Simulation summary

When a zirconium atom occupying a hafnium lattice site (ZrHf) (6-fold site) in Ti2Ni-type Hf₂Rh (1 in every 16 substituted) is calculated with DFT (LDA), the density of states within about 0.4 eV of the Fermi energy is 0.929 states/eV per atom.